First-principles data

At the r2SCAN on r2SCAN+rVV10 geometries level, an O atom (in a molecule with no bond to the surface; bonded to C; accepting 2 H bonds from O) of intact adsorbed acetylacetone (enol) on (101) surface of α-cristobalite SiO2 bearing 2.4 trimethylsiloxy and 2.4 OH groups per square nanometer (θ = 0.61 nm⁻²) (remark: one of several forms of this termination; at best metastable, as a reacted form is lower) shows a Bader effective charge of oxygen in the ground state of -1.21 e, a Bader charge on core-ionised O, counting the hole's positive charge of -0.73 e and a change in adsorbate Bader electron population from the ground state to the core-hole state (overestimates electron transfer) of 0.10.